{"compound": "orthorhombic Hf2N2O", "space_group": "Cmc2_1, orthorhombic", "method": "DFT-PBE", "maximum zone-centre vibrational frequency of the computational cell [cm^-1]": 852.2}